DFT (r2SCAN) gives Fe at the Σ19 (116) symmetric tilt grain boundary about [1-10] in bcc Mo (solute on the roomiest Mo site, 0.61 nm² of boundary per solute atom) (remark: this method missed its lab check) an impurity segregation energy with respect to the substitutional position in bulk Mo (negative = attractive) of 0.02 eV. DFT (r2SCAN) predicts that In at the coincidence interface of Mo(110) with N-terminated TiN(111) (substituting on the most compressed Mo site, one solute atom per 0.98 nm², matched at 14:13 surface cells, rotated by 0.8°, TiN strained by 0.2% and -2.7%) (remark: not checked against measurements; an idealized interface, with no sites tried inside the TiN) has an impurity segregation energy with respect to the substitutional position in bulk Mo (negative = attractive) of 0.98 eV. DFT (PBEsol) gives Ge at the coincidence boundary between Mo (110) and Ru (0001) (Γ = 1/1.05 atoms/nm², 15:16 interface supercell, twisted by 24.7°, Ru lattice strained 3% and 0.9%) (remark: not checked against measurements; an idealized interface, with no sites tried inside the Ru) a minimum segregation energy over all sites, relative to a substitutional site in bulk Mo (negative if bound) of -0.56 eV. DFT (r2SCAN) gives Cu at the coincidence interface of Mo(110) with Ti(0001) (substituting on the most compressed Mo site, one solute atom per 1.05 nm², matched at 15:14 surface cells, rotated by 0.4°, Ti strained by 1.4% and -0.6%) (remark: not checked against measurements; an idealized interface, with no sites tried inside the Ti; the partner has distorted; may depend strongly on the coverage) an impurity segregation energy with respect to the substitutional position in bulk Mo (negative = attractive) of 0.19 eV. RPBE+D4 predicts that Si at the CSL interface of Mo(110) with two graphene layers (solute density one per 1.12 nm², 16:22 coincidence cell, 6.2° rotation, graphene strained by -0.1% and -2.6%) (remark: not checked against measurements; an idealized interface, with no sites tried inside the graphene; its dispersion energy is unsure; its electronic state is unsure) has a minimum segregation energy over all sites, relative to a substitutional site in bulk Mo (negative if bound) of -0.90 eV.